Calculated properties

| compound | space group | system | method | cell parameter a [Å] | calculated density [g/cm^3] | mean nearest-neighbour distance [Å] | shortest center-to-vertex distance in the Ba coordination polyhedron [Å] | largest Ba–ligand distance in the first coordination shell [Å] | mean transverse normal strain [%] |
|---|---|---|---|---|---|---|---|---|---|
| LiBa$_4$Bi$_3$O$_{12}$ | Im$\bar{3}$m | +2% uniaxial deformation along [111] | HSE06 | 8.512 | 7.409 | 2.248 | 2.971 | 3.071 | -0.482 |